- p(2×2)-reconstructed Ge(100) slab (initially adsorbate-free, tilted dimers) with Cl added at a surface density of 12.5 nm⁻², recoil ejection of Cl from the surface, Cl recoil perpendicular to and away from the surface, outermost site, 1 Cl–Ge surface bond, cell area 1.28 nm², 0 K: r2SCAN (remark: Bader's method divides the host's own bonds unreliably) mean Bader charge on the bonded Ge neighbors before the kick 0.97 e